Calculated properties

At the ωB97M-V//ωB97X-D3(BJ) level, the gas-phase dissociation Ta(CF3)F4⁺ → Ta(CF3)F3 + F⁺ (remark: not checked against measurements) shows a dissociation energy at 0 K of 13.50 eV.